Relaxed structures from a DFT study of these cases:
- tetrakis(tert-butoxo)hafnium adsorbed on amorphous InGaZnO4 with 6.9 OH per nm²
- the reaction O-H* + Hf(OtBu)4 → O-Hf(OtBu)3* + tBuOH (Hf(OtBu)4 = tetrakis(tert-butoxo)hafnium) on amorphous InGaZnO4 with 6.9 OH per nm²
- the reaction Hf(OtBu)4 → Hf(OtBu)3* + OtBu* (with one of the surface's OH pulled off it and onto the Hf in the product's settled form; Hf(OtBu)4 = tetrakis(tert-butoxo)hafnium) on amorphous InGaZnO4 with 6.9 OH per nm²

They can include metastable forms and reference structures, such as a clean host or a free molecule. Learned potentials proposed many of the starting structures, and made any amorphous part.

A slab (C16Ga24H64HfIn24O114Zn24), relaxed in r2SCAN+rVV10 with the first 98 atoms held:
267
Lattice="15.4868 0 0 -0.1021 15.0352 0 0 0 35" pbc="T T F"
H 13.029 4.179 6.038
H 4.184 5.554 6
H 5.234 11.696 6.038
H 11.877 13.072 6
O 13.683 4.069 6.732
H 7.177 4.803 6.737
O 5.889 11.587 6.732
H 14.87 12.321 6.737
O 13.054 0.759 7.05
O 4.207 5.426 6.95
O 5.259 8.277 7.05
O 11.899 12.943 6.95
H 0.749 6.621 7.134
H 8.441 14.138 7.134
O 7.815 4.482 7.381
O 0.02 12 7.381
H 9.416 5.014 7.561
H 1.622 12.532 7.561
Zn 7.619 2.545 7.902
Zn 15.311 10.063 7.902
O 5.814 2.281 8.016
Zn 14.177 5.475 8.03
O 0.263 6.619 7.963
O 13.507 9.799 8.016
Zn 6.383 12.993 8.03
O 7.955 14.137 7.963
In 13.474 2.422 8.124
Zn 4.81 3.884 8.088
Ga 4.793 6.894 8.071
In 5.679 9.94 8.124
Zn 12.502 11.401 8.088
Ga 12.486 14.412 8.071
O 10.194 4.968 8.162
O 2.399 12.485 8.162
O 9.234 1.816 8.442
O 1.44 9.334 8.442
O 5.685 5.521 9.051
O 12.799 6.346 9.114
O 13.377 13.039 9.051
O 5.005 13.863 9.114
O 3.44 1.095 9.243
Ga 9.948 3.357 9.173
Zn 7.566 5.383 9.236
O 11.132 8.613 9.243
Ga 2.154 10.875 9.173
Zn 15.258 12.901 9.236
O 14.334 3.949 9.269
O 6.54 11.467 9.269
O 11.721 3.012 9.376
O 3.424 4.023 9.447
H 2.582 4.517 9.396
In 10.544 6.698 9.402
O 3.55 7.158 9.45
O 3.927 10.53 9.376
O 11.116 11.54 9.447
H 10.275 12.035 9.396
In 2.75 14.216 9.402
O 11.243 14.676 9.45
In 5.529 0.868 9.578
In 1.426 7.387 9.645
In 13.221 8.385 9.578
In 9.118 14.905 9.645
O 13.868 1.059 9.787
O 6.073 8.577 9.787
O 8.496 6.919 9.881
O 0.701 14.436 9.881
O 8.463 3.826 10.243
O 0.668 11.343 10.243
O 7.379 0.467 10.582
In 12.734 4.636 10.6
O 1.461 5.46 10.619
O 15.071 7.985 10.582
In 4.939 12.154 10.6
O 9.153 12.978 10.619
Ga 15.463 0.855 10.681
O 1.015 2.371 10.734
Zn 0.083 4.048 10.749
Ga 7.668 8.372 10.681
O 8.707 9.889 10.734
Zn 7.775 11.566 10.749
In 12.019 1.399 10.783
In 4.501 5.53 10.838
In 4.225 8.917 10.783
In 12.194 13.047 10.838
In 3.087 2.375 10.89
In 10.779 9.893 10.89
O 10.985 5.633 11.12
O 3.19 13.151 11.12
O 5.166 2.21 11.183
O 12.858 9.728 11.183
O 9.916 1.225 11.385
Zn 8.12 2.108 11.381
O 2.121 8.743 11.385
Zn 0.326 9.626 11.381
Zn 7.973 4.783 11.968
O 14.294 5.046 11.964
Zn 0.179 12.3 11.968
O 6.499 12.564 11.964
O 6.309 5.723 11.885
O 14.003 13.249 11.876
O 12.482 3.002 11.972
O 4.701 10.517 11.968
O 2.746 0.627 12.106
O 10.424 8.126 12.095
O 3.533 4.28 12.211
O 11.225 11.803 12.207
Zn 14.957 6.875 12.293
Zn 7.156 14.39 12.289
Ga 1.906 5.073 12.438
O 4.295 7.417 12.434
Ga 9.602 12.597 12.439
O 11.98 14.938 12.447
O 15.095 0.841 12.52
O 7.31 8.364 12.521
O 7.461 2.975 12.909
Ga 10.611 6.362 12.866
O 15.14 10.495 12.905
Ga 2.797 13.88 12.861
Ga 10.364 0.498 13.083
Ga 6.088 7.103 13.082
Ga 2.574 8.004 13.091
Ga 13.773 14.611 13.095
O 0.897 3.704 13.193
O 1.347 6.644 13.213
O 8.583 11.218 13.164
O 9.037 14.171 13.222
In 5.427 2.314 13.279
O 9.211 5.161 13.326
In 13.12 9.826 13.277
O 1.413 12.666 13.329
In 1.448 1.616 13.425
In 9.163 9.127 13.435
In 13.296 3.886 13.587
In 5.482 11.402 13.594
O 6.266 0.36 13.663
O 13.961 7.872 13.661
O 12.048 5.613 13.889
O 4.239 13.126 13.875
Zn 8.939 3.362 14.148
O 10.221 1.946 14.203
O 2.426 9.472 14.177
Zn 1.125 10.866 14.159
O 1.988 14.865 14.434
O 3.524 2.261 14.521
O 9.814 7.345 14.462
O 11.218 9.753 14.461
O 5.542 3.818 14.845
Ga 13.359 6.563 14.769
O 6.672 6.941 14.825
O 13.195 11.37 14.841
Ga 5.532 14.085 14.752
O 14.322 14.421 14.835
O 13.121 2.347 15.016
Ga 0.584 4.086 15.005
O 14.488 5.04 15.018
Ga 8.276 11.607 14.966
O 6.703 12.583 15.017
O 5.28 9.913 15.062
Zn 8.511 6.1 15.186
Zn 0.702 13.617 15.19
H 6.402 3.944 15.3
H 14.056 11.5 15.296
O 0.707 2.262 15.439
O 3.721 7.405 15.409
O 8.377 9.8 15.421
O 9.931 12.276 15.391
O 2.191 4.733 15.54
O 11.397 14.954 15.474
Ga 11.474 1.77 15.557
Ga 3.642 9.247 15.557
Ga 3.869 3.716 15.749
O 8.148 4.227 15.745
Zn 6.764 8.857 15.741
Ga 11.538 11.181 15.719
O 0.309 11.747 15.731
Zn 14.58 1.31 15.769
H 7.909 14.772 15.995
In 2.829 0.82 16.078
In 10.571 8.31 16.105
Zn 5.435 6.45 16.22
O 12.529 7.292 16.286
O 4.668 14.786 16.261
Ga 10.419 13.74 16.39
Zn 13.159 14.005 16.362
Ga 2.726 6.243 16.473
H 8.967 1.114 16.61
H 8.564 3.983 16.58
H 0.666 11.475 16.585
C 8.149 0.427 16.838
H 5.346 0.24 16.857
H 7.253 1.051 16.917
O 4.24 5.189 16.937
H 13.116 7.784 16.872
O 9.183 7 16.999
O 11.896 12.693 17.004
O 1.421 14.516 17.002
O 10.832 2.477 17.103
O 2.908 9.818 17.117
O 11.282 9.961 17.137
O 3.688 2.409 17.182
O 6.31 7.839 17.341
O 14.357 0.255 17.368
H 11.395 3.186 17.428
O 1.504 7.017 17.517
H 3.375 10.565 17.501
H 0.658 14.865 17.494
H 8.49 7.344 17.578
H 1.75 7.941 17.661
H 6.956 13.089 17.679
H 13.971 10.851 17.772
H 3.368 2.776 18.011
H 5.784 8.255 18.029
H 8.673 9.668 18.045
H 10.926 10.435 17.971
O 9.507 13.895 17.958
H 13.683 0.436 18.062
C 8.323 14.715 18.138
H 15.356 12.88 18.328
H 11.496 0.682 18.517
C 7.174 13.782 18.496
O 11.993 14.97 18.61
H 6.266 14.351 18.718
H 15.011 9.828 18.788
C 14.129 10.475 18.786
H 7.787 10.985 18.81
H 9.469 1.373 18.985
C 8.36 10.077 19.008
H 13.255 9.885 19.066
O 10.429 11.28 19.155
C 8.683 0.669 19.265
H 10.655 8.6 19.287
H 0.945 11.902 19.346
C 0.022 12.489 19.336
Hf 11.405 13.089 19.267
H 7.432 13.209 19.388
H 7.777 1.241 19.48
H 7.708 9.348 19.496
O 13.162 12.464 19.707
C 14.312 11.644 19.753
C 9.572 10.396 19.882
H 0.142 13.341 20.007
H 8.986 0.133 20.164
C 10.35 9.118 20.199
H 9.741 8.429 20.788
H 11.248 9.363 20.77
H 8.618 11.994 20.99
O 10.743 13.71 20.97
C 9.119 11.044 21.183
C 14.481 11.127 21.179
H 12.32 0.825 21.314
H 15.348 10.467 21.251
H 10.621 1.298 21.437
H 13.592 10.569 21.482
H 8.431 10.383 21.714
H 9.976 11.25 21.826
C 11.433 0.779 21.949
H 14.618 11.959 21.871
C 10.955 14.357 22.213
H 13.002 13.698 22.341
H 8.844 14.75 22.486
H 11.64 1.3 22.886
C 12.092 13.645 22.939
C 9.665 14.275 23.026
H 11.843 12.593 23.09
H 9.398 13.233 23.211
H 12.281 14.102 23.913
H 9.781 14.779 23.987

A slab (Ga24H28In24O110Zn24), relaxed in r2SCAN+rVV10 with the first 98 atoms held:
210
Lattice="15.4868 0 0 -0.1021 15.0352 0 0 0 35" pbc="T T F"
H 13.029 4.179 6.038
H 4.184 5.554 6
H 5.234 11.696 6.038
H 11.877 13.072 6
O 13.683 4.069 6.732
H 7.177 4.803 6.737
O 5.889 11.587 6.732
H 14.87 12.321 6.737
O 13.054 0.759 7.05
O 4.207 5.426 6.95
O 5.259 8.277 7.05
O 11.899 12.943 6.95
H 0.749 6.621 7.134
H 8.441 14.138 7.134
O 7.815 4.482 7.381
O 0.02 12 7.381
H 9.416 5.014 7.561
H 1.622 12.532 7.561
Zn 7.619 2.545 7.902
Zn 15.311 10.063 7.902
O 5.814 2.281 8.016
Zn 14.177 5.475 8.03
O 0.263 6.619 7.963
O 13.507 9.799 8.016
Zn 6.383 12.993 8.03
O 7.955 14.137 7.963
In 13.474 2.422 8.124
Zn 4.81 3.884 8.088
Ga 4.793 6.894 8.071
In 5.679 9.94 8.124
Zn 12.502 11.401 8.088
Ga 12.486 14.412 8.071
O 10.194 4.968 8.162
O 2.399 12.485 8.162
O 9.234 1.816 8.442
O 1.44 9.334 8.442
O 5.685 5.521 9.051
O 12.799 6.346 9.114
O 13.377 13.039 9.051
O 5.005 13.863 9.114
O 3.44 1.095 9.243
Ga 9.948 3.357 9.173
Zn 7.566 5.383 9.236
O 11.132 8.613 9.243
Ga 2.154 10.875 9.173
Zn 15.258 12.901 9.236
O 14.334 3.949 9.269
O 6.54 11.467 9.269
O 11.721 3.012 9.376
O 3.424 4.023 9.447
H 2.582 4.517 9.396
In 10.544 6.698 9.402
O 3.55 7.158 9.45
O 3.927 10.53 9.376
O 11.116 11.54 9.447
H 10.275 12.035 9.396
In 2.75 14.216 9.402
O 11.243 14.676 9.45
In 5.529 0.868 9.578
In 1.426 7.387 9.645
In 13.221 8.385 9.578
In 9.118 14.905 9.645
O 13.868 1.059 9.787
O 6.073 8.577 9.787
O 8.496 6.919 9.881
O 0.701 14.436 9.881
O 8.463 3.826 10.243
O 0.668 11.343 10.243
O 7.379 0.467 10.582
In 12.734 4.636 10.6
O 1.461 5.46 10.619
O 15.071 7.985 10.582
In 4.939 12.154 10.6
O 9.153 12.978 10.619
Ga 15.463 0.855 10.681
O 1.015 2.371 10.734
Zn 0.083 4.048 10.749
Ga 7.668 8.372 10.681
O 8.707 9.889 10.734
Zn 7.775 11.566 10.749
In 12.019 1.399 10.783
In 4.501 5.53 10.838
In 4.225 8.917 10.783
In 12.194 13.047 10.838
In 3.087 2.375 10.89
In 10.779 9.893 10.89
O 10.985 5.633 11.12
O 3.19 13.151 11.12
O 5.166 2.21 11.183
O 12.858 9.728 11.183
O 9.916 1.225 11.385
Zn 8.12 2.108 11.381
O 2.121 8.743 11.385
Zn 0.326 9.626 11.381
Zn 7.973 4.783 11.968
O 14.294 5.046 11.964
Zn 0.179 12.3 11.968
O 6.499 12.564 11.964
O 6.311 5.73 11.879
O 14.004 13.245 11.879
O 12.493 3 11.97
O 4.695 10.518 11.971
O 2.744 0.629 12.116
O 10.436 8.146 12.114
O 3.535 4.281 12.211
O 11.227 11.798 12.211
Zn 14.954 6.872 12.291
Zn 7.161 14.39 12.291
Ga 1.908 5.074 12.435
O 4.292 7.416 12.436
Ga 9.6 12.592 12.435
O 11.987 14.932 12.431
O 15.102 0.848 12.521
O 7.306 8.366 12.521
O 7.451 2.981 12.902
Ga 10.602 6.368 12.862
O 15.144 10.498 12.902
Ga 2.807 13.886 12.863
Ga 10.369 0.482 13.091
Ga 6.085 7.102 13.08
Ga 2.569 8.002 13.086
Ga 13.779 14.619 13.078
O 0.904 3.706 13.193
O 1.344 6.643 13.214
O 8.595 11.222 13.191
O 9.037 14.161 13.213
In 5.426 2.313 13.278
O 9.208 5.162 13.326
In 13.118 9.831 13.278
O 1.415 12.677 13.326
In 1.456 1.62 13.444
In 9.148 9.137 13.442
In 13.263 3.89 13.6
In 5.468 11.408 13.599
O 6.266 0.363 13.657
O 13.957 7.88 13.657
O 12.037 5.626 13.885
O 4.243 13.144 13.885
Zn 8.924 3.355 14.149
Zn 1.131 10.872 14.148
O 10.214 1.954 14.172
O 2.417 9.465 14.176
O 3.515 2.258 14.529
O 9.799 7.349 14.453
O 11.206 9.777 14.528
O 2.004 14.866 14.454
O 5.524 3.831 14.832
Ga 13.352 6.571 14.763
O 6.665 6.939 14.824
O 13.219 11.345 14.836
Ga 5.558 14.088 14.762
O 14.361 14.456 14.821
Ga 0.574 4.098 14.997
O 14.477 5.05 15.011
Ga 8.263 11.613 14.995
O 6.682 12.567 15.011
O 13.058 2.392 15.065
O 5.262 9.909 15.065
Zn 8.51 6.101 15.184
Zn 0.717 13.615 15.185
H 6.387 3.954 15.283
H 14.081 11.465 15.289
O 0.673 2.275 15.437
O 3.722 7.406 15.431
O 8.365 9.79 15.436
O 11.408 14.917 15.394
O 2.182 4.736 15.545
O 9.87 12.252 15.544
Ga 11.424 1.723 15.552
Ga 3.625 9.247 15.56
Zn 14.543 1.335 15.728
Ga 3.859 3.719 15.749
O 8.123 4.237 15.732
Zn 6.746 8.851 15.727
Ga 11.549 11.237 15.748
O 0.333 11.751 15.734
In 2.867 0.803 16.091
In 10.555 8.324 16.091
Zn 5.435 6.445 16.224
Zn 13.127 13.958 16.211
O 12.511 7.3 16.275
O 4.719 14.814 16.275
Ga 2.722 6.241 16.484
Ga 10.411 13.764 16.468
H 8.504 3.962 16.573
H 0.724 11.473 16.57
H 5.409 0.265 16.864
O 4.237 5.186 16.943
H 13.099 7.786 16.863
O 11.925 12.71 16.936
O 9.183 7.026 17.01
O 1.391 14.542 17.011
O 10.64 2.282 17.094
O 2.843 9.837 17.09
O 3.669 2.417 17.186
O 11.358 9.938 17.186
O 14.12 0.309 17.339
O 6.337 7.828 17.344
O 1.499 7.006 17.532
H 8.452 7.384 17.533
O 9.199 14.546 17.516
H 0.665 14.899 17.539
H 9.548 0.438 17.644
H 11.158 2.928 17.582
H 3.361 10.499 17.556
H 1.733 7.935 17.664
H 13.601 0.704 18.044
H 3.363 2.78 18.022
H 11.051 10.302 18.021
H 5.822 8.224 18.051

A slab (Ga24H28In24O110Zn24), relaxed in r2SCAN+rVV10 with the first 98 atoms held:
210
Lattice="15.4868 0 0 -0.1021 15.0352 0 0 0 35" pbc="T T F"
H 13.029 4.179 6.038
H 4.184 5.554 6
H 5.234 11.696 6.038
H 11.877 13.072 6
O 13.683 4.069 6.732
H 7.177 4.803 6.737
O 5.889 11.587 6.732
H 14.87 12.321 6.737
O 13.054 0.759 7.05
O 4.207 5.426 6.95
O 5.259 8.277 7.05
O 11.899 12.943 6.95
H 0.749 6.621 7.134
H 8.441 14.138 7.134
O 7.815 4.482 7.381
O 0.02 12 7.381
H 9.416 5.014 7.561
H 1.622 12.532 7.561
Zn 7.619 2.545 7.902
Zn 15.311 10.063 7.902
O 5.814 2.281 8.016
Zn 14.177 5.475 8.03
O 0.263 6.619 7.963
O 13.507 9.799 8.016
Zn 6.383 12.993 8.03
O 7.955 14.137 7.963
In 13.474 2.422 8.124
Zn 4.81 3.884 8.088
Ga 4.793 6.894 8.071
In 5.679 9.94 8.124
Zn 12.502 11.401 8.088
Ga 12.486 14.412 8.071
O 10.194 4.968 8.162
O 2.399 12.485 8.162
O 9.234 1.816 8.442
O 1.44 9.334 8.442
O 5.685 5.521 9.051
O 12.799 6.346 9.114
O 13.377 13.039 9.051
O 5.005 13.863 9.114
O 3.44 1.095 9.243
Ga 9.948 3.357 9.173
Zn 7.566 5.383 9.236
O 11.132 8.613 9.243
Ga 2.154 10.875 9.173
Zn 15.258 12.901 9.236
O 14.334 3.949 9.269
O 6.54 11.467 9.269
O 11.721 3.012 9.376
O 3.424 4.023 9.447
H 2.582 4.517 9.396
In 10.544 6.698 9.402
O 3.55 7.158 9.45
O 3.927 10.53 9.376
O 11.116 11.54 9.447
H 10.275 12.035 9.396
In 2.75 14.216 9.402
O 11.243 14.676 9.45
In 5.529 0.868 9.578
In 1.426 7.387 9.645
In 13.221 8.385 9.578
In 9.118 14.905 9.645
O 13.868 1.059 9.787
O 6.073 8.577 9.787
O 8.496 6.919 9.881
O 0.701 14.436 9.881
O 8.463 3.826 10.243
O 0.668 11.343 10.243
O 7.379 0.467 10.582
In 12.734 4.636 10.6
O 1.461 5.46 10.619
O 15.071 7.985 10.582
In 4.939 12.154 10.6
O 9.153 12.978 10.619
Ga 15.463 0.855 10.681
O 1.015 2.371 10.734
Zn 0.083 4.048 10.749
Ga 7.668 8.372 10.681
O 8.707 9.889 10.734
Zn 7.775 11.566 10.749
In 12.019 1.399 10.783
In 4.501 5.53 10.838
In 4.225 8.917 10.783
In 12.194 13.047 10.838
In 3.087 2.375 10.89
In 10.779 9.893 10.89
O 10.985 5.633 11.12
O 3.19 13.151 11.12
O 5.166 2.21 11.183
O 12.858 9.728 11.183
O 9.916 1.225 11.385
Zn 8.12 2.108 11.381
O 2.121 8.743 11.385
Zn 0.326 9.626 11.381
Zn 7.973 4.783 11.968
O 14.294 5.046 11.964
Zn 0.179 12.3 11.968
O 6.499 12.564 11.964
O 6.312 5.73 11.875
O 14.004 13.249 11.875
O 12.483 3.003 11.973
O 4.69 10.521 11.973
O 2.743 0.63 12.135
O 10.435 8.148 12.135
O 3.539 4.279 12.21
O 11.231 11.797 12.209
Zn 14.96 6.868 12.289
Zn 7.164 14.386 12.289
Ga 1.913 5.074 12.437
O 4.29 7.414 12.441
Ga 9.605 12.591 12.436
O 15.094 0.845 12.519
O 7.3 8.364 12.519
O 11.979 14.932 12.45
O 7.458 2.984 12.901
Ga 10.607 6.372 12.863
O 15.151 10.502 12.901
Ga 2.813 13.889 12.864
Ga 10.357 0.491 13.075
Ga 6.084 7.096 13.09
Ga 2.57 8.006 13.08
Ga 13.775 14.612 13.093
O 0.904 3.709 13.187
O 1.35 6.643 13.214
O 8.598 11.227 13.189
O 9.041 14.16 13.214
In 5.433 2.308 13.28
O 9.217 5.163 13.317
In 13.126 9.824 13.279
O 1.42 12.684 13.319
In 1.436 1.62 13.447
In 9.129 9.138 13.448
In 13.266 3.889 13.603
In 5.473 11.406 13.603
O 6.279 0.363 13.657
O 13.97 7.879 13.656
O 12.041 5.638 13.889
O 4.245 13.155 13.892
Zn 8.935 3.35 14.142
Zn 1.142 10.869 14.141
O 10.208 1.929 14.185
O 2.421 9.457 14.177
O 3.53 2.26 14.525
O 9.761 7.355 14.483
O 11.223 9.776 14.524
O 1.964 14.873 14.484
Ga 13.371 6.569 14.764
O 6.667 6.907 14.822
Ga 5.577 14.086 14.763
O 14.348 14.424 14.827
O 5.559 3.791 14.86
O 13.249 11.313 14.852
Ga 0.59 4.104 14.997
O 14.489 5.05 15.005
Ga 8.288 11.627 14.999
O 6.697 12.569 15.004
O 13.059 2.388 15.058
Zn 8.489 6.07 15.141
O 5.268 9.907 15.06
Zn 0.688 13.593 15.141
H 6.41 3.925 15.324
H 14.1 11.452 15.313
O 0.677 2.282 15.43
O 8.373 9.803 15.433
O 2.209 4.744 15.521
O 3.759 7.442 15.51
O 9.91 12.267 15.518
Ga 11.408 1.782 15.589
Ga 3.622 9.279 15.576
O 11.45 14.984 15.597
Ga 11.577 11.241 15.75
Zn 14.538 1.355 15.765
Ga 3.881 3.725 15.752
O 8.209 4.224 15.764
Zn 6.751 8.875 15.766
O 0.406 11.744 15.759
In 2.9 0.813 16.077
In 10.591 8.329 16.078
Zn 5.458 6.496 16.303
O 12.542 7.299 16.284
Zn 13.153 14.022 16.332
O 4.75 14.822 16.281
H 8.735 3.912 16.515
Ga 2.738 6.24 16.49
H 0.901 11.433 16.529
Ga 10.433 13.744 16.524
H 5.444 0.296 16.846
H 13.134 7.808 16.848
O 4.252 5.187 16.942
O 10.539 2.593 16.97
O 2.745 10.003 16.999
O 11.953 12.694 16.952
O 9.183 7.138 17.107
O 1.397 14.648 17.11
O 3.682 2.423 17.187
O 11.379 9.938 17.185
O 14.141 0.378 17.39
O 6.307 7.901 17.38
O 1.449 6.969 17.489
O 9.118 14.409 17.536
H 1.632 7.911 17.597
H 15.019 0.098 17.692
H 9.378 0.313 17.691
H 11.142 2.902 17.651
H 7.174 7.622 17.711
H 3.342 10.259 17.707
H 9.533 6.598 17.823
H 1.755 14.105 17.819
H 3.344 2.786 18.011
H 11.049 10.302 18.011

A slab (C12Ga24H54HfIn24O113Zn24), relaxed in r2SCAN+rVV10 with the first 98 atoms held:
252
Lattice="15.4868 0 0 -0.1021 15.0352 0 0 0 35" pbc="T T F"
H 13.029 4.179 6.038
H 4.184 5.554 6
H 5.234 11.696 6.038
H 11.877 13.072 6
O 13.683 4.069 6.732
H 7.177 4.803 6.737
O 5.889 11.587 6.732
H 14.87 12.321 6.737
O 13.054 0.759 7.05
O 4.207 5.426 6.95
O 5.259 8.277 7.05
O 11.899 12.943 6.95
H 0.749 6.621 7.134
H 8.441 14.138 7.134
O 7.815 4.482 7.381
O 0.02 12 7.381
H 9.416 5.014 7.561
H 1.622 12.532 7.561
Zn 7.619 2.545 7.902
Zn 15.311 10.063 7.902
O 5.814 2.281 8.016
Zn 14.177 5.475 8.03
O 0.263 6.619 7.963
O 13.507 9.799 8.016
Zn 6.383 12.993 8.03
O 7.955 14.137 7.963
In 13.474 2.422 8.124
Zn 4.81 3.884 8.088
Ga 4.793 6.894 8.071
In 5.679 9.94 8.124
Zn 12.502 11.401 8.088
Ga 12.486 14.412 8.071
O 10.194 4.968 8.162
O 2.399 12.485 8.162
O 9.234 1.816 8.442
O 1.44 9.334 8.442
O 5.685 5.521 9.051
O 12.799 6.346 9.114
O 13.377 13.039 9.051
O 5.005 13.863 9.114
O 3.44 1.095 9.243
Ga 9.948 3.357 9.173
Zn 7.566 5.383 9.236
O 11.132 8.613 9.243
Ga 2.154 10.875 9.173
Zn 15.258 12.901 9.236
O 14.334 3.949 9.269
O 6.54 11.467 9.269
O 11.721 3.012 9.376
O 3.424 4.023 9.447
H 2.582 4.517 9.396
In 10.544 6.698 9.402
O 3.55 7.158 9.45
O 3.927 10.53 9.376
O 11.116 11.54 9.447
H 10.275 12.035 9.396
In 2.75 14.216 9.402
O 11.243 14.676 9.45
In 5.529 0.868 9.578
In 1.426 7.387 9.645
In 13.221 8.385 9.578
In 9.118 14.905 9.645
O 13.868 1.059 9.787
O 6.073 8.577 9.787
O 8.496 6.919 9.881
O 0.701 14.436 9.881
O 8.463 3.826 10.243
O 0.668 11.343 10.243
O 7.379 0.467 10.582
In 12.734 4.636 10.6
O 1.461 5.46 10.619
O 15.071 7.985 10.582
In 4.939 12.154 10.6
O 9.153 12.978 10.619
Ga 15.463 0.855 10.681
O 1.015 2.371 10.734
Zn 0.083 4.048 10.749
Ga 7.668 8.372 10.681
O 8.707 9.889 10.734
Zn 7.775 11.566 10.749
In 12.019 1.399 10.783
In 4.501 5.53 10.838
In 4.225 8.917 10.783
In 12.194 13.047 10.838
In 3.087 2.375 10.89
In 10.779 9.893 10.89
O 10.985 5.633 11.12
O 3.19 13.151 11.12
O 5.166 2.21 11.183
O 12.858 9.728 11.183
O 9.916 1.225 11.385
Zn 8.12 2.108 11.381
O 2.121 8.743 11.385
Zn 0.326 9.626 11.381
Zn 7.973 4.783 11.968
O 14.294 5.046 11.964
Zn 0.179 12.3 11.968
O 6.499 12.564 11.964
O 6.316 5.727 11.882
O 14.002 13.263 11.872
O 12.455 3.005 11.977
O 4.699 10.527 11.959
O 10.418 8.134 12.108
O 2.749 0.636 12.155
O 3.534 4.277 12.213
O 11.224 11.808 12.201
Zn 14.967 6.87 12.294
Zn 7.143 14.383 12.279
Ga 1.908 5.078 12.437
O 4.31 7.411 12.401
Ga 9.599 12.594 12.429
O 15.096 0.832 12.524
O 7.312 8.375 12.518
O 11.965 14.94 12.477
O 7.463 2.979 12.906
Ga 10.599 6.378 12.866
O 15.167 10.504 12.901
Ga 2.817 13.895 12.871
Ga 10.342 0.504 13.051
Ga 6.092 7.114 13.074
Ga 2.604 7.993 13.131
Ga 13.765 14.613 13.104
O 0.89 3.71 13.175
O 1.343 6.65 13.207
O 8.623 11.233 13.222
O 9.042 14.161 13.226
In 5.438 2.302 13.286
O 9.209 5.177 13.327
In 13.142 9.818 13.252
O 1.407 12.713 13.323
In 9.144 9.136 13.442
In 1.43 1.625 13.461
In 13.244 3.89 13.603
In 5.449 11.403 13.603
O 6.327 0.363 13.69
O 13.956 7.874 13.656
O 12.021 5.63 13.89
O 4.265 13.189 13.902
Zn 1.156 10.888 14.143
O 10.129 1.862 14.241
Zn 8.925 3.371 14.165
O 2.46 9.521 14.151
O 11.2 9.808 14.442
O 3.527 2.24 14.531
O 9.801 7.388 14.504
O 1.932 14.879 14.51
O 13.198 11.436 14.658
Ga 13.321 6.586 14.772
O 6.687 6.949 14.818
Ga 5.631 14.073 14.799
O 5.538 3.797 14.865
O 14.239 14.433 14.867
O 13.014 2.336 15.015
Ga 0.531 4.092 14.98
O 14.44 5.052 15.019
O 5.294 9.85 14.99
Ga 8.305 11.633 15.022
O 6.68 12.51 15.01
Zn 0.614 13.626 15.116
Zn 8.529 6.103 15.191
O 3.626 7.372 15.19
H 14.025 11.575 15.16
H 8.347 0.106 15.292
H 6.39 3.92 15.334
O 0.614 2.28 15.411
O 2.151 4.706 15.515
Ga 3.667 9.216 15.532
O 8.404 9.812 15.472
Ga 11.356 1.853 15.637
Ga 11.573 11.27 15.613
O 9.905 12.347 15.608
Ga 3.84 3.715 15.743
O 0.334 11.777 15.711
Zn 14.497 1.335 15.766
O 8.171 4.251 15.769
Zn 6.793 8.875 15.79
O 11.418 0.037 15.985
In 2.933 0.773 16.091
Zn 5.37 6.459 16.104
In 10.533 8.458 16.121
O 8.263 14.79 16.193
O 12.494 7.361 16.273
O 4.792 14.823 16.307
Ga 2.671 6.264 16.361
Zn 13.014 14.091 16.445
H 8.742 3.949 16.494
Ga 9.895 14.018 16.468
H 0.698 11.496 16.557
H 5.508 0.322 16.826
O 10.617 3.025 16.818
O 4.189 5.233 16.876
H 13.108 7.828 16.851
O 9.088 7.185 17.006
O 12.173 12.499 16.962
H 11.278 3.643 17.145
O 2.837 9.765 17.053
O 3.657 2.43 17.191
O 5.752 8.07 17.213
O 11.214 10.118 17.166
O 1.409 14.668 17.156
O 14.148 0.388 17.432
O 1.462 7.086 17.38
H 1.716 8.021 17.446
H 15.039 0.082 17.674
H 3.471 9.848 17.772
H 9.172 6.839 17.898
H 1.763 14.107 17.854
H 3.266 2.785 17.995
H 9.118 0.969 18.122
H 6.199 7.951 18.054
H 14.513 11.921 18.065
O 10.04 13.484 18.297
H 7.435 14.056 18.407
H 8.044 9.066 18.458
Hf 11.113 11.632 18.529
H 14.524 10.257 18.67
C 14.75 11.295 18.928
C 9.626 0.693 19.047
H 10.682 0.954 18.96
H 0.333 11.366 19.143
H 7.104 10.327 19.279
H 10.194 8.228 19.445
C 7.729 9.445 19.434
C 7.9 13.825 19.367
C 9.361 14.249 19.355
H 7.828 12.752 19.548
O 9.688 10.787 19.561
H 13.958 13.837 19.608
O 12.542 11.616 19.806
H 9.193 1.289 19.853
H 7.131 8.682 19.943
C 13.919 11.737 20.13
H 7.358 14.353 20.155
C 8.964 9.803 20.256
C 9.866 8.58 20.427
C 14.198 13.199 20.463
H 11.112 14.186 20.619
H 15.249 13.346 20.722
C 10.055 13.912 20.667
H 9.348 7.766 20.94
H 9.969 12.849 20.901
H 10.753 8.849 21.003
H 13.96 9.803 21.089
C 14.189 10.842 21.334
H 13.588 13.514 21.312
H 7.936 11.243 21.502
H 9.595 14.473 21.482
C 8.563 10.357 21.621
H 15.236 10.903 21.639
H 8.006 9.615 22.197
H 9.455 10.637 22.186
H 13.562 11.146 22.174
